Computed values

Calculations on Fe2Ga3 in I4/mmm with r2SCAN meta-GGA yield a formation enthalpy of 0.05 eV per atom.

Calculations on Rh17S15 in Pm-3m with r2SCAN meta-GGA yield a mass density of 7.53 g/cc, an E_compound − E_competing phases of -45 meV per atom, an E_coh per atom of 4.83 eV per atom and a DOS at the Fermi level of 0.44 per eV per atom.

With the study of adsorption in HSE06 (starting from r2SCAN's structures), we obtain for the (1 1 2) surface of Pd4Se in P-42_1c (remark: on one of two sides that nearly tie) a CH3 adsorption energy (HSE06) of 0.93 eV and a HSE06 adsorption energy of C relative to that of CH3 of 1.48 eV.

Calculations on a P dopant on a Se site (PSe) in ordered Mg0.25Zn0.75Se in I-42m with the study of a defect (r2SCAN, against HSE06's band edges, with one trapped carrier's self-interaction removed) yield an E_form (mid-gap Fermi level, growth conditions favoring the defect) of 0.77 eV.

With r2SCAN meta-GGA, we obtain for double perovskite ReCa3O6 a calculated bandgap energy of 0.19 eV.

With r2SCAN meta-GGA, we obtain for Al31FeO48 in R3 a cell volume per atom of 8.6 A^3/atom.

Calculations on rhombohedral Bi2Te3 with optB86b-vdW yield a calculated Eg^dir of 0.31 eV. When it is measured, the smallest direct gap is 0.18 eV.

Calculations on the (1 0 0) surface of double perovskite CaBa2TeO6 with r2SCAN meta-GGA (remark: from the mean of two faces 0.9 eV apart; about 1.5 eV less on a face of like energy) yield an EA (semi-local DFT) of 0.84 eV and a semi-local DFT ionization potential (IP) of 5.14 eV.

Calculations on CaTa2O6 in Pmma with HSE06 hybrid DFT yield a net spin moment of 0.00 Bohr magnetons per atom.

With r2SCAN meta-GGA, we obtain for the (211) surface of Tl2Ir2O7 in Fd-3m a surface energy γ of 1.34 J m-2.

Calculations on the (11-22) surface of Mg3Nd5Ca in P6_3/mcm with r2SCAN meta-GGA yield a vacuum work function of 3.10 eV.

Calculations on Ruddlesden–Popper Ru2Sr3O7 in I4/mmm with a learned potential, on slabs that it relaxed and DFT didn't yield a weighted surface energy ⟨γ⟩ from the Wulff construction (slabs optimised with an ML potential, not with DFT) of 1.15 J m-2, a percentage area of the dominant form in the equilibrium habit, from slabs optimised with a machine-learned interatomic potential and not DFT of 41 %, an equilibrium crystal shape (ECS) flatness (slabs relaxed by ML potential, not DFT) of 1.414, an elongation of the equilibrium crystal shape from slabs relaxed with a machine-learned potential rather than DFT of 1 and a Wulff shape sphericity (MLIP-relaxed slabs, no DFT relaxation) of 0.88.